r2SCAN+rVV10 predicts that NbP(001) (I4_1md)/TaIr3(100) (Pm-3m) (remark: the work of separation and contact potential missed their lab checks) has a work of separation per unit area of 4.13 J m-2 and a Φ(NbP) − Φ(TaIr3) of -0.47 eV.
DFT-r2SCAN gives the 197Au Mössbauer spectrum of La2NiAuN (P4/mmm) a Mössbauer quadrupole splitting of gold of -0.07 mm/s.
HSE06+SOC predicts that NaLi5Sn4 (R3m) has a Seebeck coefficient along c at zero doping and T = 300 K of -5 uV/K, a Seebeck coefficient along c at zero doping and T = 600 K of -3 uV/K and a Seebeck coefficient along c at zero doping and T = 900 K of 2 uV/K.
r2SCAN+SOC predicts that hexagonal Cr3O8Zn2 (P6_3mc) has an anisotropy constant K of -0.031 MJ/m³ and a magnetocrystalline energy of -0.0087 meV per magnetic atom.